First-principles data

Task: estimate the LDA result for Li2AgIn2 (R3m) (remark: doubtful: it includes the strain energy of another functional's geometry).
Answer: alloy formation enthalpy from the R3̄m parent compounds Li₃In₂ and Ag₃In₂ -55.83 meV per atom